Calculated properties

Formula	System	Functional	Remark	Result
atomic F adsorbed on bare Si(111), with adatoms and rest atoms (2×2)	coverage 0.65 per nm²	rev-vdW-DF2//r2SCAN+rVV10	the same calculation in r2SCAN+rVV10 missed its lab check; the gap nearly closes, so it's sensitive to the cell and method	adsorbate binding energy E$_b$ (more negative = stronger binding) -5.58 eV; energy of adsorption from half an isolated F$_2$ molecule -4.40 eV
a-InGaZnO (In:Ga:Zn = 3:1:2)	O atom (bonded to 3 In at 2.06 to 2.14 Å), defect-free quenched configuration #1	r2SCAN with semicore states	such values missed their lab check; a learned potential made the glass	electric quadrupole coupling constant C_Q of the O-17 nucleus 4.88 MHz